1. arsenic (As) in No. 221: PBE (remark: doubtful) Fermi velocity averaged over the Fermi surface 15.72 10⁵ m/s
2. copper aluminum dioxide (CuAlO₂) in No. 123: r²SCAN+rVV10 Fermi velocity averaged over the Fermi surface 1.783 10⁵ m/s